Computed values

CaZnP in C2/m, at 600 K by r2SCAN meta-GGA -> frequency below which heat is carried in 100 nm grains (50%) 69 cm-1, frequency below which heat is carried in 100 nm grains (90%) 189 cm-1
Rb$_2$HgF$_4$ in I4/mmm by r2SCAN meta-GGA -> highest mode slope 26.3 cm-1/GPa, highest mode Gruneisen parameter 2.62, least Gruneisen parameter of modes from 50 cm-1 -1.0, bulk modulus 38 GPa